Calculated properties

GGA-PBEsol gives Ta₃B₂S (#194) a density of states within about 0.4 eV of the Fermi energy of 0.332 states/eV per atom, a VRH shear modulus G of 139.9 GPa, a Young's modulus (Voigt–Reuss–Hill average) of 347.3 GPa, an elastic stiffness coefficient c11 of 383.1 GPa, an elastic stiffness coefficient c12 of 99.12 GPa and an elastic stiffness coefficient c13 of 172.2 GPa.
optB86b-vdW gives Co₆ZnGaSn₄ (#191) a density of states within about 0.4 eV of the Fermi energy of 1.049 states/eV per atom, a DOS spin polarization near EF of -45.58 % and a maximum local spin moment of 0.698 Bohr magnetons.
GGA-PBEsol gives TiNbAu (P4/nmm) (at 4 GPa) a frequency of the lowest Γ-point optical mode (negative values denote imaginary frequencies) of 84.77 cm^-1.
rVV10 predicts that HfVI₆ (#12) has a maximum local spin moment of 2.494 Bohr magnetons.